TiGa2Al (I-4m2) | r2SCAN | plasma frequency: 4.72 eV | rms Fermi velocity: 6.24 ×10⁵ m/s | resistivity times mean free path: 14.3 ×10⁻¹⁶ Ω m² | lowest plasma frequency: 4.35 eV | highest plasma frequency: 4.89 eV | resistivity times mean free path along best axis: 13.7 ×10⁻¹⁶ Ω m²
Nb14MoPt (P4/mmm, #123) | r2SCAN | plasma frequency: 6.34 eV | rms Fermi velocity: 5.68 ×10⁵ m/s | resistivity times mean free path: 7.44 ×10⁻¹⁶ Ω m² | lowest plasma frequency: 6.25 eV | highest plasma frequency: 6.38 eV | resistivity times mean free path along best axis: 7.32 ×10⁻¹⁶ Ω m²
V4Pt2CN (P-3m1, #164) | r2SCAN | plasma frequency: 4.50 eV | rms Fermi velocity: 3.80 ×10⁵ m/s | resistivity times mean free path: 9.87 ×10⁻¹⁶ Ω m² | lowest plasma frequency: 2.67 eV | highest plasma frequency: 5.18 eV | resistivity times mean free path along best axis: 7.60 ×10⁻¹⁶ Ω m²
Y2Ru (I4/mcm, #140) | r2SCAN | plasma frequency: 3.28 eV | rms Fermi velocity: 4.06 ×10⁵ m/s | resistivity times mean free path: 20.3 ×10⁻¹⁶ Ω m² | lowest plasma frequency: 3.10 eV | highest plasma frequency: 3.62 eV | resistivity times mean free path along best axis: 18.8 ×10⁻¹⁶ Ω m²
Zr6Sb2As (Amm2, #38) | r2SCAN | plasma frequency: 2.26 eV | rms Fermi velocity: 2.08 ×10⁵ m/s | resistivity times mean free path: 24.1 ×10⁻¹⁶ Ω m² | lowest plasma frequency: 2.18 eV | highest plasma frequency: 2.30 eV | resistivity times mean free path along best axis: 22.7 ×10⁻¹⁶ Ω m²
SrAu4Zn (C2/m) | r2SCAN | plasma frequency: 4.29 eV | rms Fermi velocity: 6.72 ×10⁵ m/s | resistivity times mean free path: 19.2 ×10⁻¹⁶ Ω m² | lowest plasma frequency: 4.02 eV | highest plasma frequency: 4.63 eV | resistivity times mean free path along best axis: 17.0 ×10⁻¹⁶ Ω m²
Ag5Au (P4/mmm, #123) | r2SCAN | plasma frequency: 8.53 eV | rms Fermi velocity: 13.7 ×10⁵ m/s | resistivity times mean free path: 9.58 ×10⁻¹⁶ Ω m² | lowest plasma frequency: 8.24 eV | highest plasma frequency: 8.67 eV | resistivity times mean free path along best axis: 9.15 ×10⁻¹⁶ Ω m²
NiRhCm2O6 (P21/c) | r2SCAN+U | plasma frequency: 0.97 eV | rms Fermi velocity: 0.94 ×10⁵ m/s | resistivity times mean free path: 54.2 ×10⁻¹⁶ Ω m² | lowest plasma frequency: 0.87 eV | highest plasma frequency: 1.02 eV | resistivity times mean free path along best axis: 46.5 ×10⁻¹⁶ Ω m²
Ti4V2C3As3 (C2/c, #15) | r2SCAN | plasma frequency: 2.60 eV | rms Fermi velocity: 2.52 ×10⁵ m/s | resistivity times mean free path: 19.6 ×10⁻¹⁶ Ω m² | lowest plasma frequency: 2.47 eV | highest plasma frequency: 2.78 eV | resistivity times mean free path along best axis: 18.2 ×10⁻¹⁶ Ω m²
HfPSe (Immm, #71) | r2SCAN | plasma frequency: 1.47 eV | rms Fermi velocity: 3.48 ×10⁵ m/s | resistivity times mean free path: 91.1 ×10⁻¹⁶ Ω m² | lowest plasma frequency: 0.73 eV | highest plasma frequency: 2.28 eV | resistivity times mean free path along best axis: 42.2 ×10⁻¹⁶ Ω m²
La2Y3Mg2 (Cmmm) | r2SCAN | plasma frequency: 2.56 eV | rms Fermi velocity: 2.85 ×10⁵ m/s | resistivity times mean free path: 23.3 ×10⁻¹⁶ Ω m² | lowest plasma frequency: 0.83 eV | highest plasma frequency: 3.30 eV | resistivity times mean free path along best axis: 14.5 ×10⁻¹⁶ Ω m²
La3Mg2Ga9 (Immm, #71) | r2SCAN | plasma frequency: 3.08 eV | rms Fermi velocity: 5.15 ×10⁵ m/s | resistivity times mean free path: 30.2 ×10⁻¹⁶ Ω m² | lowest plasma frequency: 2.51 eV | highest plasma frequency: 3.35 eV | resistivity times mean free path along best axis: 26.2 ×10⁻¹⁶ Ω m²